Computed values

According to MS2, a neutral Sc vacancy (site 2 of 2) in Sc2S3 (C2/c) (30-atom cell, Sc-rich) (remark: doubtful: it includes the strain energy of another functional's geometry) has a formation energy of 8.87 eV.
At the r2SCAN level, a neutral Y vacancy (site 3 of 3) in LaY₅Al₄ (#123) (vs. pure elements, 40 atoms/cell) (remark: doubtful) shows a formation energy of 1.69 eV.
According to AM05, a neutral Si vacancy (site 2 of 3) in Ge₃Si (#143) (Ge-rich environment, 72 atoms per supercell) (remark: doubtful: it includes the strain energy of another functional's geometry) has a formation energy of 2.12 eV.
At the PBEsol level, neutral interstitial N in GaAl₂N₃ (#129) (vs. pure elements, 48 atoms/cell) shows a formation energy of 4.19 eV.
At the MACE-MPA-0 (machine-learned potential) level, a neutral Nb vacancy in TiNbCo₄Al₂ (#115) (vs. pure elements, 32 atoms/cell) shows a formation energy of 1.50 eV.
At the LDA level, a neutral Ni antisite on the As site (5-fold site) in Y₂Ni₄CuAs₃ (#115) (vs. pure elements, 30 atoms/cell) (remark: doubtful: it includes the strain energy of another functional's geometry) shows a formation energy of 2.73 eV.
According to r2SCAN, neutral interstitial Zn in Zn₃GeSb₄ (#121) (vs. pure elements, 32 atoms/cell) has a formation energy of -0.20 eV.
At the MACE-MPA-0 (machine-learned potential) level, a neutral C antisite on the N site (next to 6 Hf) in Hf₃Zr₂CN₄ (#12) (vs. pure elements, 30 atoms/cell) shows a formation energy of 1.15 eV.